Calculations on SnSiO4 in P2 with LAK yield a calculated min. direct gap of 2.967 eV.